Within OFR2, TaPt2 (Cmcm, orthorhombic) (+1.5% uniaxial strain along [100]) is found to have an electronic density of states near the Fermi level (within about 0.2 eV) of 0.391 states/eV per atom, an E_strain of 3.861 meV atom⁻¹ and a uniaxial stress σ (positive in tension) of 5.130 GPa. Within GGA-PBEsol, Ag2SbS3 (Imm2, orthorhombic) is found to have an electronic density of states near the Fermi level (within about 0.2 eV) of 0.296 states/eV per atom, a G_VRH of 11.25 GPa, an isotropic Young's modulus in the Voigt–Reuss–Hill (VRH) scheme of 30.85 GPa, a ν (Hill average) of 0.371, a longitudinal sound velocity vl (polycrystalline) of 3.231 km/s and a vt (polycrystal) of 1.465 km/s.